First-principles data

A Ga atom (bonded to 4 O at 1.82 to 1.87 Å) in amorphous In-Ga oxide (In:Ga = 3:1) (defect-free, quenched sample 4) was studied in r²SCAN with semicore states (remark: such values missed their lab check; a learned potential made the glass), where its ⁷¹Ga NMR quadrupolar coupling parameter C_Q equals 9.3 MHz.
polar orthorhombic (Pca21) Hf0.5Zr0.5O2 with Gd on 6.25% of the cation sites and compensating vacancies on 1.56% of the O sites ((001) film at 0% biaxial strain, one quasi-random Hf15Zr15Gd2O63 cell, single domain, axis 1 the long one and 3 along the polarization as counted from fluorite) was studied in GGA-PBEsol (remark: not checked against measurements), where its piezoelectric modulus d33,f of a laterally clamped film along the surface normal equals -3.91 pm/V.